First-principles data

According to DFT-LDA, the LaCo2Ge2(100) surface in I4/mmm (8.0 Å film) (remark: doubtful: it includes the strain energy of another functional's geometry) has an E_surf of 1.61 J/m2.

At the PET-OMat-S (machine-learned potential) level, the V_Sn^0 defect in Fe3Sn in Fm-3m (32-atom cell, Sn-rich) shows a formation enthalpy of 0.35 eV.

According to SevenNet-0 (machine-learned potential), Si2P2S in Cmc21 has a volume of 20.1 Å³ per atom.

At the DFT-LDA level, the (100) surface of InGaP2 in Pmn21 (6.1 Å film) shows an EA of 4.55 eV.

At the mBJ level, the In_Ga^0 defect in ScIn2GaN4 in P3m1 (32-atom cell) shows a computed maximum gap around the Fermi energy of 1.751 eV and a computed energy separation between the highest filled and lowest empty states of 1.751 eV.

At the DFT (PBE) level, the (11-20) surface of Ta2CAl in R-3m (7.7 Å film) shows a WF of 3.33 eV.

At the PET-OMat-S (machine-learned potential) level, the GeO2(100) surface in P43212 (5.0 Å film) shows an E_surf of 0.47 J/m2.

According to vdW-DF, the (010) surface of PtPdSi2 in Pmc21 (12.2 Å film) has a density of states N(E) averaged over approximately E_F ± 0.2 eV of 0.465 states/eV per atom.

According to DFT (PBEsol), the Ir_Al^0 defect (next to 4 Ag and 8 Al) in IrAgCuAl9 in P4mm (24-atom cell) has a mean radial displacement of the defect's first coordination shell (positive outward) of -0.065 Å and a largest host-atom relaxation distance of 0.194 Å.

At the MACE-MPA-0 (machine-learned potential) level, the cuprite Cu2O(111) surface (4.9 Å film) shows an E_surf of 0.76 J/m2.

At the DFT (PBEsol) level, the V_Ir^0 defect in skutterudite IrSb3 (32-atom cell) shows a computed energy separation between the highest filled and lowest empty states of 0.000 eV.

According to PBE0, Ca3Ag3As2P in P-62c (remark: doubtful: it includes the strain energy of another functional's geometry) has a mixing energy relative to CaAgP and CaAgAs in the P-62m structure of 0.932 meV/atom.